ωB97M-V/SMD//B3LYP-D4 with no outer waters gives the reaction [Hg(H2O)6]²⁺ + C6H4N3⁻ ⇌ [Hg(C6H5N3)(OH)(H2O)2]⁺ + 3 H2O in aqueous solution (ligand, in any protonation state: benzotriazole) (remark: this method missed its lab check; the method's mean absolute error on like measurements is 8.1 log units) a decadic logarithm of the complexation constant at 25 °C of 16.7 and a standard Gibbs free energy change for the reaction at 25 °C of -95.3 kJ mol⁻¹.

binary-encounter-Bethe (BEB) theory on Hartree-Fock orbitals with an ωB97M-V threshold gives gaseous GeCl3(NHtBu) (name: (tert-butylamino)trichlorogermane) (remark: not checked against measurements) an electron-impact TICS at 70 eV of 23.7 Å², an electron-impact TICS at 100 eV of 23.1 Å², an electron-impact TICS at 200 eV of 18.2 Å², an electron-impact TICS at 500 eV of 10.6 Å² and an electron-impact TICS at 1000 eV of 6.38 Å².

r²SCAN+rVV10 predicts that acetylacetone (enol) adsorbed on hydroxylated anatase TiO2(001), with 4.7 terminal OH per nm² (coverage 0.78 per nm², intact) (remark: not checked against measurements; the real surface's reconstruction is left out) has an energy of adsorption, negative when adsorption is favorable of -1.05 eV.

r2SCAN meta-GGA gives O vacancy with added H near the amorphous HfO2/amorphous In3GaZn2O8 interface (at a depth of 0.1 Å in amorphous HfO2 from interface 1) (remark: one site in one model; a lower structure may be missing; the passivant doesn't stay bonded at the defect; includes a wider rearrangement of the stack; not checked against measurements) a binding energy E_b referenced to an isolated H atom, positive for a bound state, with the defect charge unchanged at +2 of 0.36 eV, a H binding energy with E_F at the valence band edge of a-In3GaZn2O8 (free-atom reference, positive = bound) of 4.64 eV, a binding energy of H relative to a free H atom (positive if bound), Fermi level at midgap of amorphous In3GaZn2O8 of 4.05 eV and a binding energy with respect to atomic H (positive = exothermic binding) at E_F = E_C of amorphous In3GaZn2O8 of 3.46 eV.

B2GP-PLYP-D3(BJ)//ωB97X-D3(BJ) gives GeF3(NH3)⁺ formation from gas-phase GeF4(NH3) (e⁻ + GeF4(NH3) → GeF3(NH3)⁺ + F + 2e⁻) (remark: not checked against measurements) a thermodynamic threshold (T = 0 K) of 12.25 eV.

rev-vdW-DF2 gives SiBrCl2 adsorbed on Si-terminated C54-TiSi2(111) (remark: this method missed its lab check) a formation energy with HCl(g), SiH4(g), HBr(g) and H2(g) as reference species of -3.30 eV.

r²SCAN on r²SCAN+rVV10 geometries gives a substrate-free HfO2 film with a thickness of 6 cation layers, cut parallel to the (001) plane of the polar Pca21 crystal (polar axis c, in-plane lattice relaxed, with areas as cut, with 1 × (OH⁻ added on the positive face and H⁺ added on the negative face) per 26 Å² cell) (remark: not checked against measurements) a specific surface energy (mean of both faces, relative to the crystal and free H2O at 0 K) of 1.32 J/m^2, an energy with respect to the bulk monoclinic (P21/c) phase and isolated H2O at 0 K of 422.9 meV per cation and a relative energy of the parent bulk polymorph, referenced to bulk monoclinic P21/c of 61.7 meV per cation.

r²SCAN-D4/SMD//B3LYP-D4 predicts that HF2⁻ attack on the H-rich nitride or polysilazane model cluster SiH2(NH2)-NHSiH3 in water with rupture of the Si–N bond (3 additional explicit H₂O, etchant at 1 mol L⁻¹, associative reaction path) (remark: this method missed its lab check) has a Gibbs free energy of the third intermediate (adduct) relative to the separated reactants at 25 °C of -13.9 kJ mol⁻¹ and a relative free energy of the product complex (PC) at 25 °C, with the sum of the isolated reactants set to zero of -51.5 kJ mol⁻¹.

r²SCAN+rVV10 predicts that a free-standing (110) slab of tetragonal (P42/nmc) ZrO2 with 6 cation layers (1 adsorbed NH3 per face per 26 Å² surface unit cell, indices based on a 3.6 × 3.6 × 5.2 Å unit cell) (remark: not checked against measurements; it may have no barrier to the lower form; sensitive to the arrangement of H; only metastable; the k-mesh can miss a band edge) has an electron affinity (EA) from the bulk conduction band minimum, higher-vacuum-level face of 2.14 eV and an EA (bulk band edge, lower-vacuum-level surface) of 2.09 eV.

r²SCAN+rVV10 gives the reaction O-H* + HfCl4 → O-HfCl3* + HCl on amorphous Si2N2O with surface coverages of 1.7 nm⁻² for NH2, 3.4 nm⁻² for OH and 3.4 nm⁻² for NH (supercell area of 1.18 nm²) (remark: not checked against measurements; its edge-sharing tetrahedra may be unusually reactive; one patch of a glass that a learned potential made; the adsorbed by-product has given its proton to another atom; the slab has a lower form) an energy change of reaction from isolated reactants to adsorbed products of -1.10 eV and a by-product desorption energy of 0.74 eV.

ωB97X-D3(BJ) predicts that the transition state of the gas-phase ligand exchange Co(acac)2 + AlH3 → CoH(acac) + AlH2(acac) (quartet path, step 2 of 2; acac: acetylacetonate) has an Al-O internuclear distance for the bond formed in going from reactants to products of 1.81 Å and an Al–O Mayer BO (bond made in the reaction) of 0.93.

rev-vdW-DF2//r²SCAN+rVV10 gives the etch step *TaOF2 + *F → TaOF3(g) (the Ta is an adatom, and takes F from the terrace) on Ta(110) with 3.3×10¹⁴ cm⁻² F adsorbed on the terrace (cell area 1.23 nm²) (remark: not checked against measurements; its electronic state is in doubt) a reaction energy including product desorption of 3.25 eV, an energy of reaction to the adsorbed products, desorption energy not included of 0.52 eV, an E_des of the gaseous product of 2.73 eV and an E(adsorbed product, lowest form found) − E(reactant state) of 0.12 eV.

HISS gives a palladium-on-aluminum substitution (Pd_Al) in alpha-aluminum(III) oxide (total magnetization (μB): 1 for q = 0, 2 for q = -1) (remark: such values missed their lab check) a relaxation energy in charge state 0, from the equilibrium geometry of charge state -1 of 1.50 eV, a Huang–Rhys S of the final charge state 0 after a vertical transition at the geometry of charge state -1 of 22, a ħΩ (charge 0, 0/-1 configuration coordinate) of 60 meV, a relaxation energy in charge state -1, from the equilibrium geometry of charge state 0 of 1.63 eV, a Huang–Rhys S of the final charge state -1 after a vertical transition at the geometry of charge state 0 of 25 and a ħΩ (charge -1, 0/-1 configuration coordinate) of 58 meV.

r²SCAN+rVV10//PBE0-D3(BJ) gives the gas-phase reaction Al(Me-amd)I2 → Al(CH3NC(CH3)NCH2)I2 + H (Me-amd: N,N'-dimethylacetamidinate) (remark: not checked against measurements) a reaction enthalpy Δ_rH at T = 298 K of 348.7 kJ mol⁻¹.

HSE06 hybrid DFT gives the F_O defect in amorphous InGaZnO4 with a low mass density of 5.53 g cm⁻³ (on a threefold-coordinated O site with Ga (1.81, 1.90 Å) and In (2.14 Å) neighbors in the pristine host) (remark: a learned potential made the glass; not checked against measurements; one site in one model; includes a lasting rearrangement of the glass) a charge-state transition level (+/-) under the CBM of -0.83 eV.

rev-vdW-DF2 predicts that the reaction CH3F* → CH3* + F* on Al-terminated γ-TiAl(110) (remark: the program warned about an electronic state) has a C-F bond length in the transition state (breaking bond) of 1.90 Å, an absolute value of the transition-state imaginary frequency, frozen slab of 459 cm^-1, a net QTAIM charge on the adsorbate in the transition state of -0.48 e and a ZPE correction to E_a,fwd of -0.11 eV.

scalar-relativistic r²SCAN predicts that an isolated neutral Cl–Cr atom pair (lowest electronic state found, head-on collision, vs. center-of-mass energy) (remark: not checked against measurements) has a minimum internuclear distance at a collision energy of 1 eV of 1.623 Å, a minimum internuclear distance at a collision energy of 3 eV of 1.556 Å, a minimum internuclear distance at a collision energy of 10 eV of 1.405 Å, a minimum internuclear distance at a collision energy of 30 eV of 1.188 Å, a minimum internuclear distance at a collision energy of 100 eV of 0.913 Å and a minimum internuclear distance at a collision energy of 300 eV of 0.699 Å.

DD-RSH-CAM predicts that an arsenic-on-magnesium substitution (As_Mg) in sellaite (magnesium difluoride) (remark: this charge state isn't settled) has a nearest-neighbour As–F distance, charge state +3 of 1.69 Å, an As off-site displacement, q = +3 of 0.01 Å, a nearest-neighbour As–F distance, charge state +1 of 2.00 Å, an As off-site displacement, q = +1 of 0.02 Å, a nearest-neighbour As–F distance, charge state 0 of 2.06 Å and an As off-site displacement, q = 0 of 0.00 Å.

PBEsol on HSE06 geometries gives a carbon-on-oxygen substitution complexed with an arsenic-on-silicon substitution (C_O–As_Si) in alpha-quartz silicon(IV) oxide (charge 0, spin 1/2, about C1 symmetry, nucleus: O with 1 Si at 1.61 Å and 1 As at 1.79 Å, 2.67 Å from the atom with the most spin) an isotropic hyperfine interaction with the oxygen-17 nucleus of -13.5 MHz, an anisotropic ¹⁷O hyperfine coupling constant b (A∥ = a + 2b) of -3.54 MHz, an eQV_zz/h at the ¹⁷O nucleus of -5.85 MHz and a N↑ − N↓ in the atom's Voronoi cell of 0.021 electrons.

r2SCAN meta-GGA predicts that a Ga atom (bonded to 5 O; 3.82 Å from the defect) at interstitial H (charge -1; as H on metal; nearest metals Ga at 1.6 Å, Ga at 2.6 Å, Ga at 3.1 Å, Ga at 3.2 Å and Ga at 3.3 Å) in amorphous In-Ga oxide (In:Ga = 1:5) (remark: such values missed their lab check; a learned potential made the glass; usually not the lowest form at this charge) has a ⁷¹Ga quadrupolar coupling constant C_Q of 11.9 MHz and a quadrupolar asymmetry of 0.46.

ωB97X-D3(BJ) gives the abstraction reaction PtF6 + H → PtF5 + HF in the gas phase a partial atomic charge (Hirshfeld) on Pt in product 1 of 1.01 e, a d(H–F) of the new bond in the second product of 0.93 Å and a Mayer bond order of the second product's new hydrogen–fluorine bond of 0.97.

PBEsol ΔSCF on r²SCAN+rVV10 geometries gives a surface Si atom (bonded to 4 N; 1.6 Å below the surface's top heavy atom; one of 9 alike) of β-Si3N4(0001) with 6.0 Si-H and 6.0 NH per nm² (remark: its lab check passed, but had no case like this) a Si 2p3/2 binding energy (referenced to the vacuum level, calibrated to one measured line) of 105.63 eV.

HSE06 on r²SCAN geometries gives a Zn atom (bonded to 4 O; 3.43 Å from the defect) at an O vacancy holding two H (charge +2; as one H on metal and a hydroxyl; the missing O was bonded to 2 In and 1 Ga; nearest metals Ga at 1.7 Å, In at 2.1 Å, Zn at 3.2 Å, In at 3.3 Å and Zn at 3.4 Å) in a-InGaZnO (In:Ga:Zn = 5:1:6) (remark: such values missed their lab check; a learned potential made the glass) a ⁶⁷Zn quadrupolar coupling constant C_Q of -19.1 MHz.

rev-vdW-DF2//r²SCAN+rVV10 gives the reaction MoO2Cl2 → MoO2Cl* + Cl* (dissociative adsorption) on InP(110) clean surface (surface supercell of 1.47 nm²) (remark: r2SCAN+rVV10 missed its lab check on barriers) an activation energy with respect to the adsorbed reactant of 0.07 eV, an apparent activation energy (TS relative to the separated reactants) of -1.27 eV and a ΔE‡_rev of 0.45 eV.

r²SCAN+rVV10//rev-vdW-DF2 gives loss of one H atom from adsorbed CH3CHCHC(CH3)O to the surface, forming CH3CCHC(CH3)O* and H*, on Al-terminated CuAl2(001) (θ phase) (remark: the same calculation in rev-vdW-DF2 missed its lab check) an activation barrier relative to the adsorbed reactant of 1.36 eV and an E_TS − E(gas-phase reactant) of -1.30 eV.

B2GP-PLYP-D3(BJ)//ωB97X-D3(BJ) predicts that gaseous RhCl4 (name: rhodium tetrachloride) (remark: not checked against measurements) has a vertical ionization energy of 9.80 eV, an adiabatic IE of 9.52 eV, a VEA of 3.90 eV, an adiabatic electron affinity of 4.48 eV and a VDE (anion) of 4.89 eV.

r²SCAN + a Boltzmann size-effect model predicts that SrAg2Ge2 (I4/mmm) (single-crystalline, (100) top surface, I ∥ [010], specularity parameter p = 0 at all surfaces) (remark: not checked against measurements; its bulk resistivity comes from a calculation that missed its lab check) has a line resistivity at 295 K (5 nm CD, aspect ratio 1) of 54.5 μΩ-cm, a line resistivity at 295 K (10 nm CD, aspect ratio 1) of 34.7 μΩ-cm and a line resistivity at 295 K (20 nm CD, aspect ratio 1) of 24.7 μΩ-cm.

r²SCAN+rVV10 gives indium-doped wurtzite AlN (8.33% of cation sites) (film orientation (0001), -2% biaxial strain, Al44In4N48 simulation cell, one quasi-random structure) (remark: this method missed its lab check) an ion-clamped dielectric constant perpendicular to c of 4.33 and an ε∞ (E ∥ c) of 4.58.

r²SCAN+rVV10 gives HfI4 adsorbed on TiN(111), with a full layer of O in the places of the next N, and H on one O in three (coverage 1.08 per nm², intact) (remark: not checked against measurements; an idealized termination) an energy of adsorption, negative when adsorption is favorable of -1.44 eV.

r2SCAN meta-GGA predicts that an O atom (neighbours Ga at 1.85 Å (which has 4 O), Ga at 2.01 Å (5 O), In at 2.15 Å (6 O); 2.48 Å from the defect) at an O vacancy holding one H (charge 0; as H on metal; the missing O was bonded to 1 In and 2 Ga; nearest metals In at 1.8 Å, Ga at 1.9 Å, Ga at 2.4 Å, Zn at 2.8 Å and In at 3.0 Å) in a-InGaZnO (In:Ga:Zn = 2:3:1) (remark: not checked against measurements; a learned potential made the glass; this form is never the stable one in HSE06) has an isotropic component of the ¹⁷O hyperfine tensor of -23.7 MHz, a smallest-magnitude ¹⁷O A-tensor principal component of -15.4 MHz, an intermediate-magnitude principal value of the ¹⁷O hyperfine tensor of -15.9 MHz and a principal value of A(¹⁷O) with the largest magnitude of -39.9 MHz.

r²SCAN-D4//ωB97X-D3(BJ) gives gaseous ZrCl2(OMe)⁻ (singlet, anion of: dichloro(methoxo)zirconium) a ΔE_elec(triplet − singlet) of 0.11 eV.

transition-state theory on PBEsol predicts that one adsorbed Rh atom at an A-type step (square microfacet) of Rh(111) with an alternating Rh–Bi step edge (remark: the same calculation in r2SCAN+rVV10 missed its lab check on barriers; the adatom is metastable, as it's lower once it enters or rearranges the surface; the added element's arrangement is assumed) has a k_edge per path for hopping along the step foot (T = 25 °C) of 26 s⁻¹, a k_edge per path for hopping along the step foot (T = 100 °C) of 4600 s⁻¹, a k_edge per path for hopping along the step foot (T = 250 °C) of 1.7e+06 s⁻¹ and a k_edge per path for hopping along the step foot (T = 400 °C) of 4.3e+07 s⁻¹.